DFT results

formula; space group; system; method; computed band gap [eV]
η-Sn4Au; Ccce; on the lattice of CuSn4; vdW-DF; 0.0